Simulation summary

Crystal  Symmetry  System  Method  Result
MgO  Fm-3m  PKA on the Mg sublattice, E_PKA = 97.2 eV, one run, T = 0 K, 184 atoms, CN = 6 (O), initial velocity along [-0.1 0.11 -1], 8° off the PKA→bonded neighbor vector, impact parameter b = 0.3 Å to O 2.1 Å ahead  r2SCAN molecular dynamics  distance of the primary knock-on atom (PKA) from its initial position at 3.25 fs 0.89 angstrom; distance of the primary knock-on atom (PKA) from its initial position at 4.5 fs 1.18 angstrom; distance of the primary knock-on atom (PKA) from its initial position at 6.9 fs 1.55 angstrom; distance of the primary knock-on atom (PKA) from its initial position at 10.3 fs 1.83 angstrom; distance of the primary knock-on atom (PKA) from its initial position at 15.1 fs 2.17 angstrom; distance of the primary knock-on atom (PKA) from its initial position at 22.96 fs 2.64 angstrom
Si  Fd-3m  recoiling Si atom, bonded to 4 Si, 144-atom cell at 0 K, kicked along [-0.46 -1 -0.53], 60° from pointing at a bonded neighbour, on a line that passes 0.8 Å from the Si atom 4.4 Å ahead, one trajectory after a recoil of 13.1 eV  r2SCAN molecular dynamics  distance of the primary knock-on atom (PKA) from its initial position at 3.57 fs 0.34 angstrom; distance of the primary knock-on atom (PKA) from its initial position at 4.79 fs 0.45 angstrom; distance of the primary knock-on atom (PKA) from its initial position at 7.28 fs 0.67 angstrom; distance of the primary knock-on atom (PKA) from its initial position at 11.22 fs 1.00 angstrom; distance of the primary knock-on atom (PKA) from its initial position at 16.85 fs 1.45 angstrom; distance of the primary knock-on atom (PKA) from its initial position at 24.45 fs 2.00 angstrom
AlN  P6_3mc  PKA on the N sublattice, hexagonal wurtzite lattice, struck atom bound to 4 aluminum atoms, cell of 192 atoms at 0 K, a single 20.6 eV recoil in the [-1 0.57 0.43 0.55] direction, 33° from heading straight for a bonded atom, initial line of flight missing the aluminum atom 1.6 Å ahead by 1.0 Å  r2SCAN molecular dynamics  distance of the primary knock-on atom (PKA) from its initial position at 26.38 fs 2.25 angstrom; distance of the primary knock-on atom (PKA) from its initial position at 39.42 fs 2.53 angstrom; distance of the primary knock-on atom (PKA) from its initial position at 60.47 fs 2.90 angstrom; distance of the primary knock-on atom (PKA) from its initial position at 88.54 fs 3.31 angstrom; distance of the primary knock-on atom (PKA) from its initial position at 130.65 fs 4.12 angstrom; distance of the primary knock-on atom (PKA) from its initial position at 197.31 fs 4.51 angstrom